Simulation summary

Formula & Space group & Functional & Result \\
\hline
Co3 Pd9 V8 & Cm & PET-OMat-S (machine-learned potential) & Hill-averaged shear modulus G_H 58.17 GPa; Young's modulus (Voigt–Reuss–Hill average) 155.4 GPa; max. Γ phonon freq. (computed cell) 249.6 cm^-1; ΔE_mix vs. Cmcm V2Co3 and Cmcm V2Pd3 38.59 meV atom⁻¹; VRH Poisson's ratio 0.336; polycrystalline longitudinal sound velocity 5.032 km s⁻¹ \\
Bi2 Ga1 Ti3 Zr3 & P-62m & MACE-MPA-0 (machine-learned potential) & Hill-averaged shear modulus G_H 61.65 GPa; Young's modulus (Voigt–Reuss–Hill average) 156.9 GPa; elastic constant C11 195.0 GPa; elastic constant C12 88.91 GPa; elastic constant C13 80.22 GPa; elastic constant C33 154.5 GPa \\
ordered Na0.25Li0.75HSe & P2 & PET-OMAD-S (machine-learned potential) & Hill-averaged shear modulus G_H 4.56 GPa; Young's modulus (Voigt–Reuss–Hill average) 12.52 GPa; max. Γ phonon freq. (computed cell) 2248 cm^-1; VRH Poisson's ratio 0.372; polycrystalline longitudinal sound velocity 2.905 km s⁻¹; aggregate shear-wave velocity V_S 1.313 km s⁻¹ \\
Al2 B4 N5 P1 & R3 & PET-MAD-S 1.6+D3(BJ) (machine-learned potential) & Hill-averaged shear modulus G_H 60.51 GPa; Young's modulus (Voigt–Reuss–Hill average) 152.5 GPa; elastic constant C11 542.3 GPa; elastic constant C12 162.0 GPa; elastic constant C13 15.46 GPa; elastic constant C33 45.82 GPa \\
ordered Mn8Si0.5Ge0.5 & C2/m & SevenNet-l3i5 (machine-learned potential) & Hill-averaged shear modulus G_H 65.18 GPa; Young's modulus (Voigt–Reuss–Hill average) 175.0 GPa; max. Γ phonon freq. (computed cell) 340.5 cm^-1; ΔE_mix vs. I4/mmm Mn8Si and I4/mmm Mn8Ge 0.932 meV atom⁻¹; VRH Poisson's ratio 0.343; polycrystalline longitudinal sound velocity 5.768 km s⁻¹ \\
Y6Ir3CoNi2Zn3 & Imm2 & PET-OMat-S (machine-learned potential) & Hill-averaged shear modulus G_H 33.52 GPa; Young's modulus (Voigt–Reuss–Hill average) 90.44 GPa; max. Γ phonon freq. (computed cell) 198.8 cm^-1; ΔE_mix vs. Imm2 Y2IrCoZn and Imm2 Y2IrNiZn -0.970 meV atom⁻¹; VRH Poisson's ratio 0.349; polycrystalline longitudinal sound velocity 4.140 km s⁻¹ \\
Ag1 Cl3 Na2 & C2/m & MACE-MPA-0 (machine-learned potential) & Hill-averaged shear modulus G_H 10.75 GPa; Young's modulus (Voigt–Reuss–Hill average) 28.45 GPa; VRH Poisson's ratio 0.324; polycrystalline longitudinal sound velocity 3.614 km s⁻¹; aggregate shear-wave velocity V_S 1.846 km s⁻¹; Debye temperature from elastic constants 217.1 K \\
Sn2Ge6S4TeSe3 & Cm & PET-OMat-S (machine-learned potential) & Hill-averaged shear modulus G_H 18.30 GPa; Young's modulus (Voigt–Reuss–Hill average) 46.25 GPa; max. Γ phonon freq. (computed cell) 257.8 cm^-1; ΔE_mix vs. R3m SnGe3S2Se2 and R3m SnGe3S2Te2 2.707 meV atom⁻¹; VRH Poisson's ratio 0.264; polycrystalline longitudinal sound velocity 3.383 km s⁻¹ \\
As4 Pd3 Sr2 Ti1 & P-4m2 & PET-OMat-S (machine-learned potential) & Hill-averaged shear modulus G_H 25.39 GPa; Young's modulus (Voigt–Reuss–Hill average) 68.77 GPa; elastic constant C11 105.6 GPa; elastic constant C12 52.88 GPa; elastic constant C13 71.50 GPa; elastic constant C33 109.1 GPa \\
InAl5PAs5 & Cm & GFN1-xTB (tight binding) & Hill-averaged shear modulus G_H 24.50 GPa; Young's modulus (Voigt–Reuss–Hill average) 65.36 GPa; VRH Poisson's ratio 0.334; estimated Vickers hardness (empirical correlation) 3.699 GPa; polycrystalline longitudinal sound velocity 4.911 km s⁻¹; aggregate shear-wave velocity V_S 2.452 km s⁻¹ \\
As1 Pt1 Sb1 & P2_13 & DFT-PBEsol & Hill-averaged shear modulus G_H 75.60 GPa; Young's modulus (Voigt–Reuss–Hill average) 191.4 GPa; elastic constant C11 275.1 GPa; elastic constant C12 67.01 GPa; elastic constant C44 60.91 GPa; VRH Poisson's ratio 0.266 \\
Ag3 Au3 Cu1 In6 Ni2 & R3 & PET-OMat-S (machine-learned potential) & Hill-averaged shear modulus G_H 17.45 GPa; Young's modulus (Voigt–Reuss–Hill average) 48.86 GPa; max. Γ phonon freq. (computed cell) 188.6 cm^-1; ΔE_mix vs. P3m1 NiAuAgIn2 and P3m1 CuAuAgIn2 -3.216 meV atom⁻¹; VRH Poisson's ratio 0.400; polycrystalline longitudinal sound velocity 3.237 km s⁻¹ \\